TaN(100) slab (cubic polymorph), initially bare, with F surface coverage of 20.8 atoms per square nanometre, 0.77 nm² surface cell / r2SCAN+rVV10 (remark: a rebuilt layer, which a real surface needn't reach; r2SCAN+rVV10's magnetism here may be an artefact; the slab may be too thin; the starting surface has a lower form) / surface work function 5.84 eV / work function change upon surface modification 2.72 eV